[SevenNet-0 (machine-learned potential)] CoNiAl6 (R3m): enthalpy of formation = -0.06 eV per atom
[r2SCAN] NaCuH2S2 (Pm): enthalpy of formation = -0.50 eV per atom
[HSE06] Sr2Sn2Bi (Cmmm) (remark: doubtful: it includes the strain energy of another functional's geometry): enthalpy of formation = -0.64 eV per atom
[PBEsol] Na2Li2CaBi2 (R-3m): enthalpy of formation = -0.60 eV per atom
[SevenNet-l3i5 (machine-learned potential)] BaCdBiCl (P4/nmm): enthalpy of formation = -1.28 eV per atom
[BEEF-vdW] Ni2CoAl3 (Cmmm) (remark: doubtful: it includes the strain energy of another functional's geometry): enthalpy of formation = -0.62 eV per atom
[vdW-DF-cx] TaTi4S6Se4 (P3m1) (remark: doubtful: it includes the strain energy of another functional's geometry): enthalpy of formation = -1.36 eV per atom
[r2SCAN] TiWAs2 (Pmc2_1): enthalpy of formation = -0.53 eV per atom
[rSCAN] HfSi5CGe5 (P3m1) (remark: doubtful: it includes the strain energy of another functional's geometry): enthalpy of formation = 0.32 eV per atom
[PBEsol] Sn3MgS4 (Pm-3m): enthalpy of formation = -0.64 eV per atom
[PBEsol] Y3LuS4Te2 (P-1), P-1 atomic arrangement with 43% mixed pairs: enthalpy of formation = -1.86 eV per atom
[vdW-DF2] MgCoSn2 (Cmcm): enthalpy of formation = 0.08 eV per atom
[HSE06] Rb4HfS4 (I-42m): enthalpy of formation = -1.41 eV per atom
[LDA] Pt2TaS6 (C2/m) (remark: doubtful: it includes the strain energy of another functional's geometry): enthalpy of formation = -0.60 eV per atom
[HSE06] RbLiMgSe2 (I-4m2) (remark: doubtful: it includes the strain energy of another functional's geometry): enthalpy of formation = -1.43 eV per atom
[HSE06] RuAl2 (I4/mmm) (remark: doubtful: it includes the strain energy of another functional's geometry): enthalpy of formation = -0.88 eV per atom
[PBEsol] Ni6PdCo (P4/mmm): enthalpy of formation = 0.02 eV per atom
[PBEsol] SnHgZn2Te2Se2 (P1): enthalpy of formation = -0.31 eV per atom
[vdW-DF2] La3CuO6 (P2/m): enthalpy of formation = -3.17 eV per atom
[PET-OMat-S (machine-learned potential)] ScB3N4 (Amm2): enthalpy of formation = -0.79 eV per atom
[WC] RbAg3I6 (Cmmm) (remark: doubtful: it includes the strain energy of another functional's geometry): enthalpy of formation = -0.58 eV per atom
[HSE06] half-Heusler HfPtPb (F-43m): enthalpy of formation = -0.87 eV per atom
[r2SCAN-L] RuCo2CuAl4 (R-3m): enthalpy of formation = -0.50 eV per atom
[PBEsol] Yb2Co3NiSi4 (C222): enthalpy of formation = -0.80 eV per atom